First-principles data

A neutral Sb-on-S antisite (next to 3 Mo and 1 Sb) in Mo6SbS8 (R-3) (30-atom cell) was studied in PBE, where its density of states within about 0.4 eV of the Fermi energy equals 0.463 states/eV per atom.
The point defect Te<sub>P</sub> in tantalum monophosphide (TaP) (P-6m2) (-1.2% equibiaxial strain parallel to (0001), Te doping level 5.56%) was studied in PBEsol (remark: doubtful: the k-mesh, or the interpolation on it, may be too coarse), where its density of states within about 0.4 eV of the Fermi energy equals 0.168 states/eV per atom.